With r2SCAN, we obtain for V6Au2CN [P4/mmm] a formation energy of -0.56 eV/atom. With r2SCAN+U, we obtain for K2Co3F8 [C2/m] a mean Bader charge (K) of 0.91 e, a mean Bader charge (Co) of 1.53 e and a mean Bader charge (F) of -0.80 e. Calculations on Sc2Ni3Pt3 [Pmmm] with r2SCAN yield a bulk modulus of 188 GPa. With r2SCAN+rVV10, we obtain for Rb2CuCl7 [I4/mmm] a field gradient Vzz (Rb) of -0.06 ×10²¹ V/m², a field gradient's asymmetry (Rb) of 0.00, a quadrupole coupling size (Rb) of 0.193 MHz, a highest NQR line (Rb) of 0.096 MHz, a field gradient Vzz (Cu) of -11.4 ×10²¹ V/m² and a field gradient's asymmetry (Cu) of 0.00. Calculations on Ge(IO3)4 [P-1] with r2SCAN+rVV10 yield a formation energy of -0.55 eV/atom. With r2SCAN, we obtain for Ti2FeRh [P4/mmm] a plasma frequency of 4.89 eV, a rms Fermi velocity of 4.48 ×10⁵ m/s, a resistivity times mean free path of 9.75 ×10⁻¹⁶ Ω m², a lowest plasma frequency of 4.80 eV, a highest plasma frequency of 5.06 eV and a resistivity times mean free path along best axis of 8.90 ×10⁻¹⁶ Ω m². With r2SCAN+rVV10, we obtain for Ca2SnGeTe4 [P2/m] an electron mass (along b) of 0.21 m_e, an electron mass (at 5° from a) of 0.32 m_e and an electron mass (at 5° from the normal to the ab plane) of 1.1 m_e. Calculations on Li4Fe2WTeO12 [P1] with r2SCAN+U yield a nearest neighbours (Fe–O) of 1.79 Å, a nearest neighbours (W–O) of 1.83 Å, a nearest neighbours (Te–O) of 1.87 Å and a nearest neighbours (Li–O) of 1.94 Å.